DFT results

Within DD-PBE0, YAP (yttrium orthoaluminate) ((100) in-plane biaxial strain of +1%) is found to have a computed energy band gap of 7.90 eV. Au6TiZr2Hf3 (Cmm2) was studied in HSE06, where its computed energy band gap equals 0.00 eV. Within WC, dimanganese nitride (Pnnm) ((001) in-plane biaxial strain of -1%) is found to have a computed energy band gap of 0.00 eV. Within HSE06, HfSSe (P63mc) (+1.5% [1-100] uniaxial strain) is found to have a computed energy band gap of 1.63 eV. InSbSeTe2 (R3m) (at 4 GPa) was studied in r2SCAN+D3(BJ), where its computed energy band gap equals 0.00 eV. Al2Ga2InP5 (C222) was studied in HSE06, where its computed energy band gap equals 2.25 eV. Al2Ga2NAs3 (P-4m2) was studied in N12-SX, where its computed energy band gap equals 1.29 eV. dolomite MgCaC2O6 (+0.8% [11-20] uniaxial strain) was studied in GW (G₀W₀@r2SCAN), where its computed energy band gap equals 8.69 eV. Within PBEsol+DMFT, PbFeCu (P4/nmm) is found to have a computed energy band gap of 0.00 eV. Pb4Sb6S13 (P1) (at a pressure of 1 GPa) was studied in rVV10, where its computed energy band gap equals 0.95 eV. PbSrTeO6 (P312) (in the unit cell of SrSnTeO6) was studied in PBE0, where its computed energy band gap equals 4.61 eV. CdPb5Se3Te3 (P3m1) (in the unit cell of Pb5ZnSe3Te3) was studied in r2SCAN, where its computed energy band gap equals 0.70 eV.